Calculated properties

Ga5InTe6 (space group Cm, #8), 2D form, 1 layer / DFT (LDA) / calculated band gap: 1.37 eV
SSe2Zn3 (space group P3m1, #156) / PBEsol+D3(BJ) / calculated smallest direct gap: 1.355 eV
ordered Sc0.5Al0.5N (space group R3m, #160), neutral F interstitial defect (F_i), 28-atom cell / DFT (LDA) / cell spin magnetic moment: 1 μ_B / highest spin moment of any atom: 0.109 μ_B
ordered Ta0.5Nb0.5Ru3 (space group P4/mmm, #123), neutral Ru on the Ta site (Ru_Ta), 32-atom cell, from the pure elements / SevenNet-0 (machine-learned potential) / defect formation energy: 1.40 eV